First-principles data

r²SCAN+rVV10//rev-vdW-DF2 predicts that cyclo[CCH(O)CH2CH2CCHCHCH]_ad + O_ad → cyclo[C(O)CCHCHCHCCH2CH2]_ad + OH_ad on the (211) surface of Rh (remark: not checked against measurements; the slab's lower magnetic state isn't used) has an energy change of the surface reaction, each species adsorbed on its own of -0.43 eV.

ωB97M-V//r²SCAN+rVV10 gives the reaction Zn* + 2 HCl(g) + TMEDA(g) → Zn vacancy holding 2 H + ZnCl2(TMEDA)(g) (TMEDA = tetramethylethylenediamine) at a top Zn atom (originally bonded to 3 O) on clean (10-10)-oriented slab of wurtzite ZnO (1.34 nm² supercell) (remark: not checked against measurements) an overall energy of reaction per atom etched of -3.17 eV.

GGA-PBEsol predicts that an uncharged 180° domain wall in an SnS-type monolayer of SnS (at +2% strain along the armchair axis with the other axis held, started between two rows, two walls per 10 cells) (remark: not checked against measurements; the walls overlap; the wall may be at a saddle, and functionals differ widely) has a domain-wall energy per unit length (negative when stripes are favoured) of 12.32 meV/Å and a max. polar off-centering between DWs divided by the monodomain value of 0.84.

rev-vdW-DF2 gives hexagonal Ti5Si3 a d_min(Si-Si) of 3.020 angstrom, a shortest Si-Ti interatomic distance of 2.556 angstrom and a d_min(Ti-Ti) of 2.552 angstrom.